DFT results

tetragonal Sc2NiAl in P4/mmm, (110) surface, slab thickness = 11.3 Å
functional: HSEsol
work function: 3.79 eV

Ti3Sb in I4/mcm, (101) surface, 9.3 Å film
functional: HSE03
work function: 3.61 eV

rhombohedral GaSnTe in R-3m, nanosheet, 2L
functional: rVV10
work function: 4.63 eV

Ni2InSn2, slab cut parallel to the (100) plane, ~9 Å slab cut parallel to {100} of the tetragonal parent structure, with Bi occupying the outermost Sn sites
functional: PBEsol
work function: 4.11 eV

orthorhombic RuAl2 in Fddd, (001) surface, slab thickness = 8.8 Å
functional: PBEsol
work function: 4.58 eV

hexagonal Mg3Y3AgZn2 in P-62m, (10-10) surface, slab thickness = 6.5 Å
functional: LDA
work function: 2.59 eV

NbMoS4 in Cm, sheet, 2 layers
functional: r2SCAN+D3(BJ)
work function: 6.21 eV

tetragonal HfNb4N5 in I4/m, (100) surface, slab thickness = 10.5 Å
functional: PBEsol
work function: 3.35 eV

SrAl, slab cut parallel to the (11-20) plane, ≈9 Å thick, Al → In substitution at the outermost Al sites
functional: optB88-vdW
work function: 3.47 eV

TaPt, slab cut parallel to the (110) plane, ~9 Å slab cut parallel to the {11-22} planes of the hexagonal parent structure
functional: WC
work function: 4.53 eV

rhombohedral LaNiAl4Ge2 in R-3m, (10-10) surface, slab thickness = 4.7 Å
functional: PBEsol
work function: 4.38 eV

rhombohedral HfTiNi2Si2 in R3m, (11-20) surface, slab thickness = 9.9 Å
functional: PBEsol
work function: 4.10 eV